{"formula": "monoclinic PbTiO₃", "sg": "C2/c", "case": "point defect P_O (site 2 of 3), 1 in every 24 substituted", "xc": "HSE06 hybrid DFT", "remark": "doubtful", "calculated widest gap near the Fermi level [eV]": 1.430}